Simulation summary

optPBE-vdW run on La6AlBi [P4/mmm, tetragonal], Ga-on-Al substitution, 1/4 substitution finished: density of states within about 0.4 eV of the Fermi level = 1.297 states/eV per atom
r2SCAN meta-GGA run on romarchite (tin monoxide), C-on-O substitution, 1/16 substitution (remark: doubtful: the average over energy may be far from the value at the Fermi level itself, and can even change the other way) finished: density of states within about 0.4 eV of the Fermi level = 0.103 states/eV per atom
HSE06 hybrid DFT run on TiIrPdCu [F-43m, cubic] finished: density of states within about 0.4 eV of the Fermi level = 0.268 states/eV per atom
r2SCAN meta-GGA run on Ti3Fe4Ga [P4/mmm, tetragonal], neutral Fe vacancy (14-fold site), 32-atom supercell (remark: doubtful: a label or description may not fit the structure that was computed) finished: density of states within about 0.4 eV of the Fermi level = 0.622 states/eV per atom
vdW-DF3-opt1 run on ZrPt6Sn [P4/mmm, tetragonal], W-on-Zr substitution, 1/4 substitution finished: density of states within about 0.4 eV of the Fermi level = 0.461 states/eV per atom
r²SCAN+SOC run on Y5Rh2Pd [Fmmm, orthorhombic] finished: density of states within about 0.4 eV of the Fermi level = 0.804 states/eV per atom
DFT (PBEsol) run on ZrNbGa [I4/mmm] finished: density of states within about 0.4 eV of the Fermi level = 0.773 states/eV per atom
HSEsol run on Sr2CaAu2 [P4/mbm], Cd substituting for Ca, 1 in 6 finished: density of states within about 0.4 eV of the Fermi level = 0.495 states/eV per atom
DFT (PBEsol) run on YAu4Sn [P4/mmm], neutral Y vacancy, 24-atom cell finished: density of states within about 0.4 eV of the Fermi level = 0.368 states/eV per atom
DFT (PBEsol) run on NbVCrCo [I4/mmm, tetragonal] finished: density of states within about 0.4 eV of the Fermi level = 0.980 states/eV per atom, spin polarisation near the Fermi level = 14.09 %, shear modulus (Hill average) = 63.47 GPa, Young's modulus (Hill average) = 173.3 GPa, highest zone-centre vibration of the computed cell = 300.7 cm⁻¹, largest spin moment on one atom = 0.768 μB
rev-vdW-DF2 run on Mg4In3 [P63/m], Pb substituting for Mg (next to 9 In and 3 Mg), 1 in 16 finished: density of states within about 0.4 eV of the Fermi level = 0.428 states/eV per atom
HSE06 hybrid DFT run on CuSn2 [Fm-3m], Ga substituting for Sn, 1 in 16 (remark: doubtful) finished: density of states within about 0.4 eV of the Fermi level = 0.405 states/eV per atom